DFT results

MoO2Cl2 adsorbed on a full inhibitor layer of acetylacetone (enol) (bound by Hacac + OH* → C5H7O2* + H2O; 3.0 per nm²), less one molecule per cell, on hydroxylated m-ZrO2(-111) with 4.5 bridging OH/nm² (1.33 nm² periodic slab, gas held at 10 Pa) was studied in transition-state theory on optB88-vdW//r²SCAN+rVV10 (remark: not checked against measurements; the reference layer relaxed to a lower form; with estimated vibrations), where its base-10 logarithm of the equilibrium fractional coverage of the intact adsorbate at 400 °C, without reactions equals -4.8. Within PBEsol, HfAg (P4/nmm) (cell and coordinates from the r²SCAN meta-GGA) is found to have a ballistic conductance per unit area across the (001) plane of 0.449 ×10¹⁵ S/m², a ballistic conductance per unit area across the (100) plane of 0.613 ×10¹⁵ S/m², a ballistic conductance per unit area across the (110) plane of 0.583 ×10¹⁵ S/m², a ballistic conductance per unit area across the (101) plane of 0.590 ×10¹⁵ S/m² and a ballistic conductance per unit area across the (111) plane of 0.578 ×10¹⁵ S/m². NH2NH adsorbed on Ru(0001) already carrying 11.8 O adatoms per square nanometre (in-plane cell area 1.02 nm²) was studied in RPBE//rev-vdW-DF2 (remark: the same calculation in rev-vdW-DF2 missed its lab check on clean surfaces), where its formation energy ΔEf with respect to gaseous NH3 and H2 equals 1.85 eV and its change in adsorption energy relative to the clean surface (positive = weaker binding) equals 0.76 eV. Within rev-vdW-DF2//r²SCAN+rVV10, the reaction MoOF4 → MoOF3* + F* on clean TiN(100) surface (A = 1.16 nm² per cell) (remark: not checked against measurements) is found to have an adsorbed-product state energy with respect to the isolated reactants of -4.56 eV. Within optB88-vdW//r²SCAN+rVV10, the reaction Hf(NMe2)4 → C8H23HfN4* + H* (by C-H scission; Hf(NMe2)4 = tetrakis(dimethylamido)hafnium) at a full inhibitor layer of (diethylamino)trimethylsilane (bound by SiMe3(NEt2) → SiC7H18N* + ½ H2; 2.0 per nm²), less one molecule per cell, on W (110), bare (A = 1.48 nm² per cell) (remark: not checked against measurements; an unconfirmed saddle) is found to have a transition-state energy referenced to the reactants at infinite separation of -1.30 eV, an activation barrier from the adsorbed state of 0.27 eV and a ΔE‡ shift of the TS level by the inhibitor (inhibited − uninhibited, best site on each) of 1.62 eV. Within HSE06 ΔSCF, a Si atom (bonded to 3 O at 1.60 to 1.64 Å and 1 C at 1.88 Å; 1.3 Å into the amorphous SiO2 from the interface at the C face (000-1) of 4H-SiC) in a stack of SiO2 on the polar faces of 4H-SiC (model 3) (remark: atoms' shifts narrowly missed their lab check; one small model of the interface; the frozen core made Si's shifts 12% too large in test molecules; includes this model's interface dipole) is found to have a Si 2p core-electron binding energy shift (ΔCEBE), with the 4H-SiC interior average set to zero of 1.80 eV. Within transition-state theory on optB88-vdW//r²SCAN+rVV10, the reaction O-H* + MoO2Br2 → O-MoOBr2(OH)* on amorphous TiO2 surface with an OH density of 4.1 nm⁻² (1.46 nm² periodic slab, gas held at 10 Pa) (remark: r2SCAN+rVV10 missed its lab check on sticking probabilities; a higher saddle may lie on the way; an unconfirmed saddle; from a constrained structure, not a true saddle; one patch of a glass that a learned potential made; the product can fall back, so it assumes a further step that takes 1 s; with estimated vibrations) is found to have a log10 of the net turnover frequency in s⁻¹ at 150 °C, neglecting competing reactions of -0.9, a log10 of the net turnover frequency in s⁻¹ at 250 °C, neglecting competing reactions of -3.5, a log10 of the net turnover frequency in s⁻¹ at 350 °C, neglecting competing reactions of -5.2 and a log10 of the net turnover frequency in s⁻¹ at 450 °C, neglecting competing reactions of -6.5. Within r²SCAN with a full core hole, an O atom (neighbours Ga at 1.82 Å (which has 4 O), Ga at 1.85 Å (4 O), In at 2.07 Å (5 O); 2.33 Å from the defect) at an O vacancy (charge +2; the missing O was bonded to 2 In, 1 Ga and 1 Zn; nearest metals Ga at 2.0 Å, In at 2.1 Å, In at 2.5 Å, Zn at 2.6 Å and Zn at 3.2 Å) in amorphous In-Ga-Zn oxide (In:Ga:Zn = 4:2:3) (1 eV broadening, energy scale calibrated to ZnO's measured peak) (remark: not checked against measurements; a learned potential made the glass) is found to have a height of the only peak in the O K-edge absorption cross-section of 0.94 Mb. Within r²SCAN+rVV10, adsorbed HfI4 on bare Co(0001) (molecularly adsorbed at 1.19 per nm²) (remark: this method missed its lab check) is found to have an adsorption energy E_ads (negative = exothermic) of -4.35 eV. B3-type Ga0.75Sc0.25N with B at 12.5% cation-site occupancy (unstressed, disorder represented by a single Ga30Sc12B6N48 quasirandom cell) was studied in LDA (remark: not checked against measurements), where its cell length a equals 4.453 angstrom. Within r2SCAN, an isolated 0.74 nm thick (111) slab of nickel monoaluminide (NiAl) (Pm-3m) (thickness 9 atomic layers, two Al-terminated surfaces, T = 300 K, I ∥ [10-1]) (remark: not checked against measurements) is found to have a ballistic Landauer conductance per unit width at μ − EF = -0.2 eV of 9.02 G₀/nm, a ballistic Landauer conductance per unit width at μ − EF = -0.1 eV of 8.47 G₀/nm, a ballistic Landauer conductance per unit width at μ − EF = +0.1 eV of 8.37 G₀/nm and a ballistic Landauer conductance per unit width at μ − EF = +0.2 eV of 8.95 G₀/nm. Diffusion of the Cu_Ag-V_Ag complex in silver (Ag) (path: the lowest for long-range travel) was studied in RPBE (remark: a rival form or path lies close; the same calculation in PBEsol missed its lab check), where its lowest principal component of the activation elastic dipole tensor, transition state minus the orientation average of the ground state (positive if the crystal expands) equals 0.0 eV, its intermediate principal value of the saddle-point elastic dipole tensor relative to the orientation-averaged ground state (positive = expansive) equals 1.4 eV and its largest eigenvalue of ΔPij = Pij(saddle) − ⟨Pij(ground state)⟩ averaged over orientations (positive for lattice expansion) equals 4.1 eV.